Computed values

Crystal	Symmetry	Functional	Reflectance dip wavelength [nm]	Reflectance at the dip minimum [%]
Cs4AuSe	I4_1/amd	DFT-r2SCAN	400	11
β-TaRu	-	DFT-r2SCAN	650	41
4H-BaRhO3	P6_3/mmc	DFT-r2SCAN	450	18
YScRh4Ga2	P4/mmm	DFT-r2SCAN	530	36